At the r²SCAN+SOC level, Ge7Sb (R3m, no. 160) (remark: doubtful: the cell and its end members may not have kept one structure) shows an enthalpy of mixing ΔH_mix with respect to pure R-3m antimony and R-3m germanium of 54.65 meV atom⁻¹.